Calculated properties

crystal & space group & case & theory & remark & result \\
\hline
cubic zinc telluride (ZnTe) & F$\bar{4}$3m, no. 216 & temperature: 900, bands: hse06, carriers: electrons, doping: 19 & r2SCAN's bands fitted to HSE06's (with spin-orbit coupling) & - & E$_{g}$ used (HSE06+SOC) 2.02 eV \\
rhombohedral N$_{3}$Pr$_{4}$ & R$\bar{3}$m, no. 166 & (01$\bar{1}$8) facet & GGA-PBEsol & - & surface energy γ 0.86 J/m² \\
ferroelectric LiTaO3 & R3c & - & an optimally tuned hybrid (PBE-based, with a spin-orbit correction) & - & computed energy difference ΔE$_{g}$ between the smallest direct and fundamental band gaps using the optimally tuned (OT) hybrid 0.02 eV \\
Sc6Se5 & C2/m & - & r²SCAN & - & phonon-limited resistivity at 300 K along the most conductive direction (r2SCAN, with any spin-orbit correction) 108.43 micro-ohm cm \\
Sr3Ag2O6 & I4/mmm & - & HSE & the magnetic order is undecided & largest local moment 0.57 Bohr magnetons; saturation magnetization 0.00 T; energy by which FM order is favored over the best competing order -53 meV per magnetic atom \\
tetragonal CdCu$_{4}$S$_{8}$Sn$_{2}$Zn & P$\bar{4}$2m, no. 111 & (110) facet & r²SCAN & may be polar & surface energy γ 0.50 J/m² \\
monoclinic S$_{2}$Sc$_{3}$Se$_{2}$ & C2/m, no. 12 & - & r2SCAN, from the Fermi surface & - & ⟨ω$_{p}$⟩ 3.10 eV \\
monoclinic B$_{4}$Ba$_{2}$S$_{13}$Sr$_{5}$ & C2/c, no. 15 & - & HSE & - & computed E$_{g}$ (direct) 3.55 eV; volumetric mass density 3.38 g/cc; energy relative to competing phases 9 meV per atom \\
tetragonal Cu$_{8}$Ni$_{4}$Y & I4/mmm, no. 139 & (001) facet, ISPIN = 1 & r²SCAN & - & work function 4.27 eV \\
orthorhombic Fe$_{2}$Li$_{6}$O$_{7}$ & P2$_{1}$2$_{1}$2, no. 18 & - & r2SCAN+U & - & incompressibility 71 GPa \\
rhombohedral La$_{4}$O$_{2}$Si & R$\bar{3}$m, no. 166 & - & r²SCAN & the magnetic order is undecided & total magnetic moment per atom 0.15 μ_B/atom \\
tetragonal S$_{8}$Zr$_{21}$ & I4/m, no. 87 & - & r2SCAN, for the best-conducting or the mean polarisation & above a zero of ε1 at 2.25 eV that is too damped to count & energy of the lowest-lying plasmon mode for the most conducting or the mean polarization 18.57 eV \\